r2SCAN meta-GGA predicts that SrRuP [P4/nmm] ((001) in-plane biaxial strain of -1.6%) has a strain perpendicular to the (001) plane of 1.269 %.
GGA-PBEsol gives Ga3BP4 [P-4m2] an electron effective mass of 0.32 m0.